With r2SCAN+rVV10, we obtain for C11H16BrClNOPt (P-1) an energy above hull of 197 meV/atom, a cohesive energy of 4.49 eV/atom, a density of 2.51 g/cm³ and a formation energy with spin-orbit coupling of -0.154 eV/atom.

Calculations on orthorhombic N1 O5 Pu1 (Imm2) with r2SCAN+rVV10 yield a field gradient Vzz (N) of -1.70 ×10²¹ V/m², a field gradient's asymmetry (N) of 0.24, a quadrupole coupling size (N) of 0.842 MHz and a highest NQR line (N) of 0.682 MHz.

With r2SCAN+rVV10, we obtain for monoclinic K2 Np1 Se4 Y1 (P2/m) a field gradient Vzz (Y) of 1.28 ×10²¹ V/m² and a field gradient's asymmetry (Y) of 0.02.

Calculations on hexagonal Al6 Ni1 Zn2 (P-62m) with DFT (r2SCAN) yield a resistivity times mean free path along worst axis of 16.1 ×10⁻¹⁶ Ω m².

With r2SCAN+rVV10, we obtain for triclinic Rb1 S4 Tl1 (P1) an electrons per atom (filled shells, Rb 4p) of 6.0, a band centre from the valence band top (filled shells, Rb 4p) of -10.62 eV, an electrons per atom (filled shells, Tl 6s) of 1.9, a band centre from the valence band top (filled shells, Tl 6s) of -4.45 eV, an electrons per atom (filled shells, Tl 6p) of 1.0 and an electrons per atom (filled shells, S 3p) of 4.3.

Calculations on triclinic O30 Ti19 (P1) with r2SCAN+U yield an electron density of states mass of 12 m_e, an effective density of conduction states at 300 K of 1.1e+21 per cm³, a distance to the next conduction band of its spin of 0.00 eV, a hole mass of 18 m_e, a hole density of states mass of 7.3 m_e and an effective density of valence states at 300 K of 5e+20 per cm³.

With DFT (r2SCAN), we obtain for orthorhombic Ni3 Zr2 (Cmce) a states at the Fermi level per eV per atom of its element (Zr 4d) of 1.21 and a states at the Fermi level per eV per atom of its element (Ni 3d) of 0.67.

Calculations on orthorhombic Au1 Ca1 Sr1 (Pnma) with DFT (r2SCAN) yield an interband ε2 (0.5 eV) of 58, an interband ε2 (0.75 eV) of 34, an interband ε2 (1 eV) of 23, an interband ε2 (1.25 eV) of 23, an interband ε2 (1.5 eV) of 21 and an interband ε2 (2 eV) of 10.